Computed values

[PET-OMAD-S (machine-learned potential)] M'-yttrium tantalate in #13, +2% uniaxial strain along [001], other dimensions held: strain-induced change in total energy = 4.445 meV/atom, σ_uniaxial (tensile > 0) = 5.819 GPa
[GFN1-xTB (tight binding)] Ge3Si7 in #44: longitudinal acoustic velocity (polycrystalline average) = 6.688 km/s, vt (polycrystal) = 3.723 km/s, elastic Debye temperature θD = 435.9 K
[PBEsol] CuInW2O8 in #15: E_form = -1.9 eV atom⁻¹
[PBEsol] spinel MgRh2O4 in #227: a = 8.524 angstrom, calculated density = 6.309 g/cc, average nearest-neighbor distance = 2.016 angstrom; vs experiment: a = 8.527 Å (spinel)